formula & symmetry & case & functional & thermoelectric power factor (PF) anisotropy ratio, best/worst axis, with electron doping optimised for the best axis (AMSET, T = 900 K) & maximum figure of merit zT under electron doping at 900 K using an assumed lattice thermal conductivity & electron deformation potential [eV] & ε$_∞$ used in AMSET & total (electronic + ionic) dielectric constant passed to AMSET & effective energy of the polar optical phonons [meV] \\
\hline
trigonal CdMg$_4$Se$_5$ & P3m1 & temperature: 900, carriers: electrons, doping: 19 & r²SCAN & 234.5 & 0.15 & 3.0 & 4.6 & 7.3 & 37 \\
monoclinic CoLaN$_3$ & C2/m & temperature: 900, carriers: electrons, doping: 19 & r²SCAN & 1.9 & 0.58 & 1.2 & 11.1 & 21.0 & 33 \\